{"compound": "O vacancy near the interface of SiO2 on Si3N4 (model 2)", "system": "distance to interface 1 = 3.2 Å, in a-SiO2, Si coordination number 2", "method": "HSE", "remark": "one site in one model; a metastable level; this method missed its lab check; includes rebonding", "vertical charge transition level above the VBM of amorphous Si3N4 (charge +2 → +1) [eV]": 3.10, "lattice relaxation energy following the vertical +2 → +1 transition [eV]": 2.26, "mass-weighted distortion ΔQ (+2/+1) [amu^½ Å]": 8.4}